First-principles data

Task: estimate the rev-vdW-DF2//r2SCAN+rVV10 result for the reaction Br* + H* → HBr(g) (recombinative desorption) at neighbouring atoms of two dimers in one row (Ge-Br and Ge-H) on 2×1-reconstructed Ge(001), otherwise H-terminated (2.56 nm² cell) (remark: not checked against measurements).
Answer: net reaction energy to the desorbed, separated products 2.10 eV

Q: What does optB88-vdW//rev-vdW-DF2 give for the reaction TiI* → Ti* + I* on Si-terminated C54-TiSi2(111) precovered with 8.8 Si per nm² (1.36 nm² cell) (remark: this method puts whole depositions too far uphill)?
A: The energy of reaction with all species adsorbed separately is 0.79 eV.